The reaction N(surface) + 3 HF(g) → 3 F(surface) + NH3(g) on initially bare ZrN(100), after replacing 1.2 N per nm² by 3 F each (0.84 nm² cell) was studied in RPBE//r²SCAN+rVV10 (remark: not checked against measurements), where its integral reaction energy at this coverage, averaged from zero coverage equals -3.74 eV.

The reaction 1/2 H2(g) → H(surface) on H-covered InP(110) at a coverage of 10.9 H atoms/nm², starting from the clean surface (1.47 nm^2 surface supercell) was studied in RPA@PBEsol//r²SCAN+rVV10 (remark: r2SCAN+rVV10 missed its lab check on metals; a rebuilt layer, which a real surface needn't reach), where its integral reaction energy at this coverage, averaged from zero coverage equals -0.02 eV.